DFT results

InSnSe (space group R-3m), orbitals: In Se Sn by r²SCAN+rVV10 => relative contribution of indium s orbitals to the Fermi-level density of states of an unsupported layer 16 %, In-p fraction of N(EF) for the isolated layer 6 %, relative contribution of selenium s orbitals to the Fermi-level density of states of an unsupported layer 4 %, Se-p fraction of N(EF) for the isolated layer 12 %, relative contribution of tin s orbitals to the Fermi-level density of states of an unsupported layer 0.00 %, Sn-p fraction of N(EF) for the isolated layer 60 %